According to transition-state theory with Eckart tunneling on ωB97M-V//ωB97X-D3(BJ), the gas-phase protolysis SiH(N(CH3)2)3 + HCOOH → SiH(N(CH3)2)2(OCHO) + HN(CH3)2 (remark: this method missed its lab check on rates; overstated, as the saddle lies below the reactants) has a log10 of the high-pressure-limit rate constant (cm³ molecule⁻¹ s⁻¹) at 100 °C of -12.7, a log10 of the high-pressure-limit rate constant (cm³ molecule⁻¹ s⁻¹) at 200 °C of -13.3, a log10 of the high-pressure-limit rate constant (cm³ molecule⁻¹ s⁻¹) at 300 °C of -13.6 and a log10 of the high-pressure-limit rate constant (cm³ molecule⁻¹ s⁻¹) at 400 °C of -13.8. According to r²SCAN, Cl on O's site in amorphous Ga-Zn oxide (Ga:Zn = 1:5) (at an O site originally bonded to Ga at 1.82 Å, Zn at 1.94 Å, Zn at 2.07 Å, Zn at 2.11 Å) (remark: a learned potential made the glass; not checked against measurements; one site in one model) has a Fermi level, counted upwards from the conduction band minimum, at which the ion takes two electrons and parts into a neutral O vacancy and a distant ion (charge +1) of -0.05 eV. According to transition-state theory with Eckart tunneling on PBE0-D3(BJ)//ωB97X-D3(BJ), the gas-phase reaction SiHCl3 + HBr → SiHBrCl2 + HCl (remark: the same calculation in ωB97M-V missed its lab check on rates) has a log10 of the high-pressure-limit rate constant (cm³ molecule⁻¹ s⁻¹) at 100 °C of -32.5, a log10 of the high-pressure-limit rate constant (cm³ molecule⁻¹ s⁻¹) at 200 °C of -28.3, a log10 of the high-pressure-limit rate constant (cm³ molecule⁻¹ s⁻¹) at 300 °C of -25.6 and a log10 of the high-pressure-limit rate constant (cm³ molecule⁻¹ s⁻¹) at 400 °C of -23.6. According to r²SCAN, a Zn atom (neighbours O at 1.96, 2.12 and 2.15 Å; H at 1.78 Å; nearest metal Zn at 2.51 Å; 1.56 Å from the defect) at an O vacancy holding one H (charge -1; as H on metal; the missing O was bonded to 1 Ga and 3 Zn; nearest metals Zn at 1.6 Å, Zn at 1.8 Å, Ga at 1.9 Å, Zn at 2.0 Å and In at 3.4 Å) in a-InGaZnO4 (remark: such values missed their lab check; a learned potential made the glass; metals trap two of the electrons, and in HSE06 such forms are almost never as stable as charge +1) has a ⁶⁷Zn quadrupolar coupling constant C_Q of 7.5 MHz and an EFG asymmetry parameter η of 0.52. According to RPBE//rev-vdW-DF2, the SiH2I2* → SiH2I* + I* step on Si-terminated NbSi2(10-12) at a N(CH3)2 precoverage of 3.9 nm⁻² (1.53 nm² cell) (remark: the layer rearranges into a higher form than its reference, and a lower one may exist; only an estimate, as no saddle converged) has an Ea,rev (from separately adsorbed products) of 1.86 eV. At the rev-vdW-DF2//r²SCAN+rVV10 level, the reaction O(surface) + Cl2(g) → 2 Cl(surface) + 1/2 O2(g) on Cl-substituted anatase TiO2(001), with 5.5 O/nm² of the initially bare surface replaced by 2 Cl per O (1.28 nm² cell) (remark: not checked against measurements; a rebuilt layer, which a real surface needn't reach; the starting surface has a lower form) shows a mean differential reaction energy over the range from zero to this coverage of -0.35 eV. According to PBEsol, randomly placed W atoms on Ru sites in Ru (P63/mmc) (3.1 per 100 lattice sites) has a ρ of 12.9 g/cm^3 and a relative volume difference from the pristine crystal with the same number of sites (uncertain by 0.5 percentage points or more) of 0.6 %. According to B3LYP-D4/C-PCM with no outer waters, the aqueous [Al(C10H13N2O8)(H2O)] complex (octahedral, singlet, ligand bound by 2 amine N and 3 carboxyl O, protonated at carboxyl O; ligand, in any protonation state: ethylenediaminetetraacetate) has a largest harmonic wavenumber of 3772 cm⁻¹. According to HSE06, a tungsten interstitial in rhombohedral Sb2Te3 (#166) has a distance between W and its nearest neighbor Te in the 0 charge state of 2.46 Å. According to rev-vdW-DF2, solid Ni(thd)2(phen) (molecular crystal, space group P-1, 2 formula units per primitive cell, an ordered model of a disordered crystal) (remark: this method missed its lab check on differences between like compounds; this functional's sublimation energies depend on the pseudopotentials) has a ΔE_sub (static, no vibrations) of 187.1 kJ/mol, a Δ_subH at 298 K (approximated by static Δ_subE − 2RT) of 182.1 kJ/mol, a negative of the intermolecular lattice energy of 200.3 kJ/mol and an energy change on relaxing an isolated molecule from its crystal geometry of -13.2 kJ/mol. At the r²SCAN+rVV10 on r²SCAN geometries level, interstitial Y in amorphous In2O3 (Fermi level at mid-gap) (remark: not checked against measurements; a learned potential made the glass) shows a lowest-energy charge state of 3 e. According to DD-r²SCAN, In on Sn's site next to In on Sn's site in rutile SnO2 (P42/mnm) (in its lowest form at each charge) (remark: not checked against measurements) has a transition level ε(1-/0) measured from the VBM of 1.25 eV, a rate of change with pressure of ET − EV for the (0/-1) level of -4 meV/GPa and a ∂(E_CBM − ε(0/-1))/∂P of 58 meV/GPa. According to PBEsol on rescaled r²SCAN geometries, an isolated [110] wire in vacuum, 2.05 nm in diameter, of Au (#225) (55 atoms per repeat) (remark: this method missed its lab check on elements' work functions) has a WF of 5.20 eV. According to B3LYP-D4/C-PCM, the cleavage of the Si-H bond of Si(GeH3)3-H (a cluster model of SiGe) by F⁻ with NH4⁺ in aqueous solution (3 further explicit waters, etchant at 1 mol/L, its parts already together, associative path) (remark: this method missed its lab check) has a free energy rise between the two structures that determine the ωB97M-V barrier (25 °C) of 117.1 kJ/mol. According to RPBE//r²SCAN+rVV10, the reaction AlCl3 → AlCl2* + Cl* (dissociative adsorption) on uncovered W(110) surface (1.13 nm² cell) (remark: r2SCAN+rVV10 missed its lab check on barriers) has an energy barrier measured from the adsorbed state of 0.03 eV, a relative energy of the transition state (zero = separated reactants) of -1.35 eV and a reverse activation energy of 0.13 eV. At the r²SCAN on r²SCAN+rVV10 geometries level, an I atom (in I3Ti; bonded to Ti, and to 3 Rh of the surface; one of 2 alike) of reacted TiI4 (split into I3Ti (on Rh) and I (on Rh)) on Rh(111) (clean surface) (coverage 1.01 per nm²) (remark: other products may be lower) shows a ground-state q_Bader(I) of -0.24 e, a final-state partial charge on I from Bader analysis, including the charge of the core hole of 0.02 e and an increase in the adsorbate's Bader electron population with the core hole (an overestimate of the charge transfer) of 0.84. According to LAK on r²SCAN geometries, an O atom (bonded to 4 In; to 3 In without the defect; 2.80 Å from the defect) at an O vacancy with one H 2.8 Å away (charge -1; as H on metal; the missing O was bonded to 3 In; the metals nearest to the vacant site are In at 1.4 Å, Zn at 2.0 Å, Zn at 2.4 Å, In at 2.5 Å and Zn at 3.2 Å) in amorphous indium-zinc oxide (2:1 In:Zn) (remark: such values missed their lab check; a learned potential made the glass; the structure isn't a minimum in HSE06; it may ionize in a larger cell; metals trap two of the electrons, and in HSE06 such forms are almost never as stable as charge +1) has a ¹⁷O C_Q of 2.92 MHz. At the r²SCAN+rVV10 level, a shorted metal-ferroelectric-metal structure of Pca2_1 ZrO2(001) with W(110) as top and bottom electrodes (8 cation planes thick, bcc W strained to fit the film, abrupt single-domain model, polarization counted from cubic fluorite, with 1/2 O removed and 1/2 N added for each outermost cation at its top interface, polarized away from the top interface, planes counted from the interface that the polarization points away from) (remark: not checked against measurements) shows an out-of-plane polar shift between the cation and anion sublattices at cation layer 2 of 0.29 Å, an out-of-plane polar shift between the cation and anion sublattices at cation layer 3 of 0.31 Å, an out-of-plane polar shift between the cation and anion sublattices at cation layer 4 of 0.31 Å, an out-of-plane polar shift between the cation and anion sublattices at cation layer 5 of 0.31 Å, an out-of-plane polar shift between the cation and anion sublattices at cation layer 6 of 0.32 Å and an out-of-plane polar shift between the cation and anion sublattices at cation layer 7 of 0.32 Å. At the r²SCAN+rVV10 level, HNMe2 adsorbed on amorphous Si3N4 with 4.3 F and 4.3 NH per nm² (coverage 0.86 per nm², intact) (remark: not checked against measurements; one small patch, and a learned potential made the glass; the surface is metastable, as it has a lower form) shows an adsorption energy E_ads (negative = exothermic) of -1.08 eV. According to rev-vdW-DF2 with HSE06 band edges, cadmium substituting for antimony in orthorhombic Sb2Se3 (on the 4c site with 6 Se neighbours at a mean 2.95 Å, with the pure elements as reservoirs) (remark: not checked against measurements) has a formation energy (EF = Eg/2) of -0.14 eV and a most stable charge state with the Fermi level at midgap of -1 e. According to r²SCAN on HSE06 geometries, tungsten substituting for aluminum in wurtzite AlN (charge +2, spin 1/2, about Cs symmetry, nucleus: Al with 4 N at 1.87 to 1.96 Å, 3.23 Å from the atom with the most spin) has a ²⁷Al quadrupolar coupling constant of 6.02 MHz and an atomic spin population (Voronoi partitioning) of 0.013 electrons. According to r²SCAN+rVV10, the band of the C-H stretch of CH2 bonded to C and three Mo (the lower in wavenumber of 2 such; one mode per cell) at the reacting site after the step Et* → CH2=CH2* + H* (earlier: Et is adsorbed alone) on Mo(110) (clean) (1.1 nm² cell) (remark: not checked against measurements; the product may have lower forms) has an infrared band strength per cell for out-of-plane polarisation of 0.3 km/mol. At the RPBE//rev-vdW-DF2 level, adsorbed AlH(CH3) on the Al-terminated RuAl(100) slab with a preadsorbed acac coverage of 2.5 nm⁻² (1.61 nm² cell, acac: acetylacetonate) (remark: the same calculation in rev-vdW-DF2 missed its lab check on clean surfaces; the clean surface's cell may differ in width) shows a ΔE_ads relative to the clean surface (positive = weaker adsorption) of -0.39 eV. According to r²SCAN, a defect pair of a carbon vacancy and vanadium substituting for silicon in 4H-SiC (on the hexagonal site of C and the hexagonal site of Si, net spin 1 μB at charge +2 and 2 μB at charge +1, in a metastable form at charge +2) (remark: one charge would lose its carrier to a band) has a generalised configuration coordinate offset ΔQ between the +2 and +1 charge states of 0.99 amu^½ Å and a ΔR_max between charge states +2 and +1 of 0.10 Å. At the PW6B95-D3(BJ)//ωB97X-D3(BJ) level, the reactant complex of the gas-phase protolysis Rh(EtCp)(chd) + HCOOH → Rh(HCOO)(chd) + EtCpH (singlet; EtCpH: 1-ethylcyclopentadiene, chd: 1,3-cyclohexadiene) (remark: not checked against measurements) shows an enthalpy change from the free reactants at 298 K of -29.8 kJ/mol. According to RPBE//rev-vdW-DF2, the reaction Ti(N(CH3)2)2Cl2* → Ti(N(CH3)2)2Cl* + Cl* on Al-terminated Al3Ti(110) precovered with 17.1 Al per nm² (1.4 nm² cell) has a saddle-point energy with respect to the gaseous reactant of 0.84 eV and a ΔETS relative to the clean surface (gas-phase reference for both) of 0.61 eV. At the r²SCAN level, a Ga atom (bonded to 4 O; 3.90 Å from the defect) at an O vacancy holding one H (charge +1; as H on metal; the missing O was bonded to 4 In; nearest metals In at 2.1 Å, In at 2.2 Å, In at 2.6 Å, In at 2.6 Å and In at 3.7 Å) in amorphous multicomponent oxide with In, Ga and Zn cations in a mole ratio of 3:1:1 (remark: such values missed their lab check; a learned potential made the glass; the sign means little, as η is near 1) shows a ⁷¹Ga NMR quadrupolar coupling parameter C_Q of -24.9 MHz and an EFG asymmetry parameter η of 0.91. At the HSE06 ΔSCF on r²SCAN+rVV10 geometries level, a surface Hf atom (bonded to 5 O and F, and to F of the adsorbate; 3.2 Å below the adsorbate-free surface's top heavy atom) beside reacted F2 (split into 2 × F (on Hf)) on amorphous HfO2 surface with F at an areal density of 6.7 atoms/nm² (coverage 0.84 per nm²) (remark: its lab check passed, but had no case like this; one small patch, and a learned potential made the glass; the surface is metastable, as it has a lower form; its calibration, in a metal, may not carry over; other products may be lower; less sure for a transition metal in a compound) shows a Hf 4f7/2 binding energy (referenced to the vacuum level of the adsorbate-free surface, calibrated to one measured line) of 22.23 eV. According to r²SCAN+rVV10, the reaction H2O(g) + CH3* → OH* + CH4(g) (exchange with a surface group; the molecule's H atom bonds to the surface group's C atom, and the rest of the molecule stays on the surface) at a surface Ga atom on otherwise hydrogen-covered GaN(0001) surface (H on three top atoms in four, a neighbouring Ga bears H, 1.05 nm² cell) has a Bader charge of reacting Ga (TS) of 1.64 e, a Bader charge of reacting C (TS) of -0.50 e, a Bader charge of reacting O (TS) of -1.21 e and a Bader charge of reacting H (TS) of 0.44 e. According to binary-encounter-Bethe (BEB) theory on Hartree-Fock orbitals with an ωB97M-V threshold, gaseous CuF(hfac) (name: fluoro(hexafluoroacetylacetonato)copper) (remark: not checked against measurements) has a total electron ionization (EI) cross-section maximum of 17.5 Å² and an electron impact energy at maximum σ_ion of 121 eV. According to r²SCAN-D4/SMD//B3LYP-D4, aqueous H2O2 oxidation of the Ge–H bond in the SiGe model cluster Ge(SiH3)2(OH)–H (3 further explicit waters, etchant at 1 mol/L, an alternative to the lowest path found, one-step oxidation) (remark: this method missed its lab check; ωB97M-V's barriers for Ge and SiGe are far above those from measured etch rates) has an activation free energy at 25 °C (largest rise from the reactants or any earlier minimum) of 77.3 kJ/mol. At the LDA level, tetragonal (P42/nmc) ZrO2 co-doped with 3.12 at.% Ca and 3.12 at.% W (cation basis) (stress-free, one quasi-random Zr30CaWO64 cell) (remark: not checked against measurements) shows a computed electronic band gap (counting any defect levels) of 2.79 eV.